{"compound": "B20 CoSi (210) surface", "space_group": "P2_13, No. 198", "system": "no spin", "method": "DFT-r2SCAN", "surface energy [J/m^2]": 2.25}
{"compound": "θ-TaN (10-10) surface", "method": "DFT-r2SCAN", "surface energy [J/m^2]": 3.08}
{"compound": "CaAg10Al2 (100) surface", "space_group": "Immm, No. 71", "method": "DFT-r2SCAN", "surface energy [J/m^2]": 0.97}
{"compound": "TiMoN2", "space_group": "P63/mmc", "system": "(10-11) surface", "method": "DFT-r2SCAN", "surface energy [J/m^2]": 2.36}
{"compound": "Pr3AsSe2 (105) surface", "space_group": "Immm, No. 71", "method": "DFT-r2SCAN", "surface energy [J/m^2]": 0.69}
{"compound": "Ge5Te6 (01-18) surface", "space_group": "R-3m, No. 166", "method": "DFT-r2SCAN", "remark": "perhaps lowered by a distortion", "surface energy [J/m^2]": 0.17}
{"compound": "monoclinic Sr2ZnWO6 (111) surface", "method": "DFT-r2SCAN", "surface energy [J/m^2]": 1.10}
{"compound": "BeCdGe2Sb4 (114) surface", "space_group": "I-4, No. 82", "method": "DFT-r2SCAN", "surface energy [J/m^2]": 0.56}
{"compound": "CuMn2Te4 (111) surface", "space_group": "Fd-3m, No. 227", "method": "DFT-r2SCAN", "surface energy [J/m^2]": 0.43}
{"compound": "AgIn3As2Se2 (001) surface", "space_group": "P-4m2, No. 115", "method": "DFT-r2SCAN", "surface energy [J/m^2]": 0.21}
{"compound": "GdTa7O19", "space_group": "P-6c2", "system": "(10-10) surface", "method": "DFT-r2SCAN", "surface energy [J/m^2]": 1.21}
{"compound": "MoPt3 (100) surface", "space_group": "Pmmn, No. 59", "method": "DFT-r2SCAN", "surface energy [J/m^2]": 1.96}
{"compound": "Y2Ni4GaSi3 (100) surface", "space_group": "P-4m2, No. 115", "system": "no spin", "method": "DFT-r2SCAN", "surface energy [J/m^2]": 1.76}
{"compound": "ordered CdSnSb0.5P1.5 (40-1) surface", "space_group": "C2, No. 5", "method": "DFT-r2SCAN", "surface energy [J/m^2]": 0.60}
{"compound": "CeAg2Si2 (001) surface", "space_group": "I4/mmm, No. 139", "method": "DFT-r2SCAN", "surface energy [J/m^2]": 1.31}
{"compound": "Nb4NiSi (110) surface", "space_group": "P4/mcc, No. 124", "system": "no spin", "method": "DFT-r2SCAN", "surface energy [J/m^2]": 2.73}